Calculated properties

In2Si2O7 [P21/m], +1.5% uniaxial strain along [100], other dimensions held by PBEsol => electron effective mass 0.31 electron masses
monoclinic K₃NaAu₂As₂ [Pm, #6], at 8 GPa by B3LYP => calculated smallest direct gap 1.883 eV
monoclinic Ba₆Au₃Sb₂As [C2/c, #15] by PET-OMat-S (machine-learned potential) => shear modulus (Hill average) 14.90 GPa, Young's modulus (Hill average) 38.60 GPa, highest zone-centre vibration of the computed cell 106.1 cm⁻¹, energy relative to the Immm order 0.070 meV/atom, Poisson's ratio (Hill average) 0.295, longitudinal speed of sound in a polycrystal 2.735 km/s
trigonal CaMnF₆ [P312, #149] by WC => volume 13 Å³ per atom
CdTe [Pnma] by r2SCAN+D3(BJ) => calculated band gap 1.4 eV; vs experiment: CdTe (cubic, F-43m): band gap 1.44 eV (direct)
Ga5Al3P5As3 [Pm] by HSE06 (remark: doubtful: it includes the strain energy of another functional's geometry) => formation energy -0.4 eV per atom
Y3NiLiCuAl3 [P-62c], +1.6% biaxial strain in the (0001) plane by AM05 => density of states within about 0.4 eV of the Fermi level 0.811 states/eV per atom
tetragonal CoPd₂Ni₂ [I4mm, #107] by PBEsol => volume 12 Å³ per atom
tetragonal Al₄CN₂O [I4̄2m, #121] by r2SCAN => shear modulus (Hill average) 111.7 GPa, Young's modulus (Hill average) 279.9 GPa, elastic constant C11 259.9 GPa, elastic constant C12 157.7 GPa, elastic constant C13 142.9 GPa
Y5LiIn4 [P4/mmm] by LDA => density of states within about 0.2 eV of the Fermi level 0.757 states/eV per atom
Sn2PtS6 [P-3m1] by PET-OMat-S+D3(BJ) (machine-learned potential) => lowest optical phonon at the zone centre (negative if imaginary) 28.93 cm⁻¹
Pb2HgS2Cl2 [C2/m], +3% biaxial strain in the (001) plane by SevenNet-l3i5 (machine-learned potential) => energy relative to the unstrained cell 6.590 meV/atom, mean in-plane stress, positive in tension 1.019 GPa
tetragonal Ti₅Al₁₁ [P4mm, #99], +3.6% uniaxial strain along [110], other dimensions held by PBEsol => density of states within about 0.4 eV of the Fermi level 0.498 states/eV per atom, energy relative to the unstrained cell 13.01 meV/atom, uniaxial stress, positive in tension 7.293 GPa
Bi₂Sb₂STe₅, two-dimensional crystal by r2SCAN (remark: doubtful: it includes the strain energy of another functional's geometry) => formation energy -0.2 eV per atom
orthorhombic PtCo₅Al₆ [Cmmm, #65] by HSE06 => calculated band gap 0.0 eV
C13H6F3I2N [P212121], at 4 GPa by r2SCAN+D3(BJ) (remark: doubtful: the cell isn't fully relaxed) => electron effective mass 3.27 electron masses